| Formula | Space group | System | Method | Remark | Result | experiment |
|---|---|---|---|---|---|---|
| PbLi2GeS3Se | Cm | +2% biaxial strain in the (010) plane | LDA | - | theoretical VBM–CBM gap 1.77 eV | - |
| Lu4TeS5 | Pm | - | PET-MAD-S 1.6 (machine-learned potential) | - | bulk modulus 51 GPa | - |
| ZrKCs2OH5 | I4mm | +1% uniaxial strain along [100] | PBEsol | - | strain energy 0.188 meV atom⁻¹; σ_uniaxial (tensile > 0) 0.302 GPa | - |
| W3Al5 | Pmmm | - | LDA+SOC | - | density of states within about 0.2 eV of the Fermi energy 0.498 states/eV per atom | - |
| BiIr2Ti2Sb | P-4m2 | - | PBEsol | without LO-TO splitting | highest Γ-point phonon frequency 267 1/cm | - |
| ZrSSe | P2_1/m | -1.5% biaxial strain in the (100) plane | DD-r2SCANH | - | theoretical VBM–CBM gap 1.22 eV | ZrSSe (P-3m1): band gap = 1.46 eV (single crystal, n-type, approximate) |
| Al2InN3 | P-3m1 | +0.8% uniaxial strain along [11-20] | r2SCAN | - | volume 9.7 Å3/atom | - |
| Cu3Ir | Pm-3m | - | LDA | - | frequency of the lowest Γ-point optical mode (negative values denote imaginary frequencies) 152.8 1/cm | - |